Calculated properties

## reaction Ru(dmbd)* + O* → Ru(CH3C(CH2)C(CH2)CH2)* + OH* on Ru(10-15), dmbd: 2,3-dimethylbutadiene
r²SCAN+rVV10//rev-vdW-DF2 results
remark: this method puts whole depositions too far uphill
reaction energy with each species adsorbed separately: -0.22 eV

## the Σ67 (972)[-111] symmetric tilt grain boundary in bcc Mo
r²SCAN results
remark: not checked against measurements
work of separation (W_sep): 4.38 J/m^2

## Ga-Zn-O in the amorphous phase (Ga:Zn at. ratio 5:1), O atom (bonded to 3 Ga; to 2 Ga without the defect; 2.97 Å from the defect) at an O vacancy (charge 0; the missing O was bonded to 3 Ga; nearest metals Ga at 1.4 Å, Ga at 1.5 Å, Ga at 2.1 Å, Ga at 3.2 Å and Ga at 3.3 Å)
r²SCAN results
remark: such values missed their lab check; a learned potential made the glass
¹⁷O C_Q: 6.15 MHz
quadrupolar asymmetry parameter ηQ: 0.16

## a-SiO2 on a-InGaZnO4, Si atom (bonded to 3 O at 1.64 to 1.68 Å and 1 N at 1.69 Å; bonded to the added N; at the interface) at an O vacancy with added N (charge -1; 0.9 Å into the amorphous InGaZnO4 from the interface) in a stack
HSE results
remark: one small model of the interface
ground-state intrinsic atomic orbital (IAO) charge on the silicon atom: 1.63 e

## interstitial H near the SiO2/Si0.5Ge0.5(001) interface, with Si0.5Ge0.5 strained to match Si, z = 5.6 Å into a-SiO2 (z = 0 at interface 1), nearest bonded atoms 1 O at q = +1 and 1 Si at q = -1
TASK results
remark: one site in one model; shallow levels aren't counted; its depth differs with its charge
stable charge state for EF from EV to EC in Si0.5Ge0.5: -1 e

## Si3H8 adsorbate on the Ni/Si-terminated NiSi(111) facet
optB88-vdW//rev-vdW-DF2 results
remark: the same calculation in rev-vdW-DF2 missed its lab check on binding energies; some starts fell apart, so it may be short-lived
harmonic free energy of adsorption at 10 Pa and 200 °C: 0.56 eV
harmonic free energy of adsorption at 10 Pa and 300 °C: 0.80 eV
harmonic free energy of adsorption at 10 Pa and 400 °C: 1.05 eV

## wurtzite-structure AlN containing 16.7 at.% magnesium and 16.7 at.% zirconium relative to total cations, (0001) layer biaxially strained by +3%, one quasi-random Al32Mg8Zr8N48 structure, one polar domain
DFT-LDA results
remark: the same calculation in r2SCAN+rVV10 missed its lab check
effective d33 of a film clamped by its substrate, along the film normal: 27.63 pm/V

## reaction TiCp(NH)Cl2* → Ti(HCl)CpNCl* on N/Ti-terminated TiN(100)
optB88-vdW//rev-vdW-DF2 results
remark: this method puts whole depositions too far uphill
reaction energy with each species adsorbed separately: 2.70 eV

## Si44N62H26 supercell representing amorphous SiN:H with 20 at% H, one Ne atom, in one cell's bottleneck window, ringed by 6 silicon and 6 nitrogen atoms, centered 1.66 Å from the nearest atom of the unperturbed matrix, closest approach 1.96 Å between neon and hydrogen
r²SCAN+rVV10 results
remark: the glass is a bond-switching model
jump length across the barrier: 5.4 angstrom
largest net host-atom displacement for the hop across the barrier: 0.2 angstrom
Em of that single hop from its higher-energy site (coarser settings): 1.62 eV
energy barrier for that single jump from its lower-energy side at coarser settings: 1.74 eV

## a single F adatom on monolayer MoS2
GGA-PBEsol results
remark: not checked against measurements
E_ads (vs. isolated atom, negative = bound): -1.902 eV

## the aqueous cleavage of the Si-Si bond of SiH3-SiH3 (a cluster model of silicon) by water, 3 further explicit waters, in pure water, direct path with no adduct
PBE0-D3(BJ)/SMD//B3LYP-D4 results
remark: this method missed its lab check; in ωB97M-V/SMD it lies below a neighboring minimum, so is no barrier from that side
free energy at 25 °C of the second activated complex (2 hydrogen transfers) relative to the sum of the individual reactant free energies: 101.7 kJ mol⁻¹

## gas-phase reaction AsH2(OtBu) → AsH + tBuOH
transition-state theory on ωB97M-V//PBE0-D3(BJ) results
remark: not checked against measurements; the products need a change of spin
log10[k∞(200 °C)/s⁻¹]: -9.6
log10[k∞(300 °C)/s⁻¹]: -5.6
log10[k∞(400 °C)/s⁻¹]: -2.7